DFT results

BEEF-vdW gives VSe2 (R3m) a volume per atom of 22.3 Å³/atom.
r²SCAN predicts that Nb$_{3}$VSi$_{2}$C$_{2}$ (#156) has a volume per atom of 13.3 Å³/atom.
r²SCAN+SOC gives YZrAl (#129) a volume per atom of 25.0 Å³/atom.
r²SCAN predicts that BaSrFe$_{2}$C$_{6}$ (#225) (remark: doubtful) has a volume per atom of 12.6 Å³/atom.